Computed values

Task: estimate the MACE-MPA-0 (machine-learned potential) result for Al2PtPd (space group No. 123).
Answer: volume per atom 14.5 Å³ per atom

Q: What does N12 give for ZnTa2O6 (zinc tantalate) (space group No. 44) (remark: doubtful: it includes the strain energy of another functional's geometry)?
A: The ΔHf is -2.48 eV/atom.

Q: What does DFT (r2SCAN) give for Ba2TcH7 (space group No. 8) (sheared by +4.5% between the [001] and [010] axes) (remark: doubtful: the cell may not be fully relaxed)?
A: The minimum optical phonon frequency ω_min at the Γ point (imaginary modes negative) is 48.08 cm-1.

Task: estimate the DFT (PBEsol) result for NiAlIn (space group No. 216) (remark: doubtful).
Answer: electronic density of states near the Fermi level (within about 0.4 eV) 0.399 states/eV per atom

Task: estimate the hybrid DFT (HSE06) result for CsRbBi2S4 (space group No. 5).
Answer: lattice parameter a 9.268 Å, unit cell dimension b 10.27 Å, c-axis lattice parameter 7.198 Å, mass density 4.311 g/cm³, average nearest-neighbor distance 2.765 Å and β (conventional cell) 120.7 °

Task: estimate the r2SCAN+D3(BJ) result for Cd3HgTe4 (space group No. 215).
Answer: volume per atom 34.7 Å³ per atom

Task: estimate the B3PW91 result for ZrSnO4 (space group No. 119) (biaxially strained by +0.8% in the (001) plane).
Answer: calculated minimum direct band gap 5.444 eV

Task: estimate the SOGGA result for Ag2Pd2Ni (space group P2/m).
Answer: electronic density of states near the Fermi level (within about 0.4 eV) 0.939 states/eV per atom, spin polarisation in the vicinity of the Fermi level -37.06 %, highest spin magnetic moment among all atomic sites 0.629 μ_B and mixing enthalpy with respect to R-3m Pd4Ni and R-3m Ag4Ni -8.302 meV atom⁻¹